Computed values

Chevrel-phase LaMo6S8; r2SCAN meta-GGA (remark: doubtful: the average over energy may be far from the value at the Fermi level itself, and can even change the other way); D(E) averaged from about 0.4 eV below to about 0.4 eV above EF: 0.292 states/eV per atom
MoReS4 in Pmma; PBE+D3(BJ); D(E) averaged from about 0.4 eV below to about 0.4 eV above EF: 0.412 states/eV per atom
Co4SiGe in Pmc21, Fe substituting for Co (next to 8 Co, 3 Ge and 2 Si), 6.25% Fe; DFT (PBEsol); D(E) averaged from about 0.4 eV below to about 0.4 eV above EF: 1.031 states/eV per atom; spin polarization ratio near the Fermi energy: -13.76 %; net spin magnetisation per cell: 6.191 μB; maximum local spin moment: 1.370 μB
LiAuSn2 in P-3m1, Cd substitutional on Li, 1 in every 9 substituted; r2SCAN meta-GGA; D(E) averaged from about 0.4 eV below to about 0.4 eV above EF: 0.325 states/eV per atom
Sn2Si3C4Ge in Cm; DFT-LDA; D(E) averaged from about 0.4 eV below to about 0.4 eV above EF: 0.107 states/eV per atom
cubic ReO3; MS2 (remark: doubtful); D(E) averaged from about 0.4 eV below to about 0.4 eV above EF: 0.279 states/eV per atom
Ge2SiC in P3m1; rSCAN; D(E) averaged from about 0.4 eV below to about 0.4 eV above EF: 0.160 states/eV per atom
Co2Pd in P-3m1, Ga substitutional on Co, 25% gallium-substituted, -1% equibiaxial strain in (0001) ∥ cubic {111}; PW91; D(E) averaged from about 0.4 eV below to about 0.4 eV above EF: 0.951 states/eV per atom; spin polarization ratio near the Fermi energy: -50.87 %; net spin magnetisation per cell: 5.22 μB; maximum local spin moment: 1.791 μB
CoPdNiSi6 in P3m1, Ru substitutional on Ni, 1 in every 4 substituted; DFT (PBEsol) (remark: doubtful); D(E) averaged from about 0.4 eV below to about 0.4 eV above EF: 0.235 states/eV per atom
B2 TiRu, neutral Ti vacancy, 32-atom supercell; DFT (PBEsol); D(E) averaged from about 0.4 eV below to about 0.4 eV above EF: 0.385 states/eV per atom
Th2Ni17 in P6_3/mmc, neutral Ni antisite on the Th site (18-fold site), 38-atom supercell; r2SCAN meta-GGA; D(E) averaged from about 0.4 eV below to about 0.4 eV above EF: 1.097 states/eV per atom; spin polarization ratio near the Fermi energy: -67.24 %; net spin magnetisation per cell: 18.75 μB; maximum local spin moment: 1.049 μB
HfZr3CN3 in Pmmm, Ti substitutional on Hf, 1 in every 4 substituted; revPBE; D(E) averaged from about 0.4 eV below to about 0.4 eV above EF: 0.312 states/eV per atom
TaMoS3Se in P3m1, neutral S vacancy (site 3 of 3), 24-atom supercell; DFT-LDA; D(E) averaged from about 0.4 eV below to about 0.4 eV above EF: 0.238 states/eV per atom
Au4Al in R-3m, In substitutional on Al, 1 in every 7 substituted; DFT (PBEsol); D(E) averaged from about 0.4 eV below to about 0.4 eV above EF: 0.310 states/eV per atom
LiSnTeSe in R3m, Br substituting for Se, 25% Br; DFT (PBEsol); D(E) averaged from about 0.4 eV below to about 0.4 eV above EF: 0.354 states/eV per atom
V3Co in Pm-3n; PW91; D(E) averaged from about 0.4 eV below to about 0.4 eV above EF: 1.017 states/eV per atom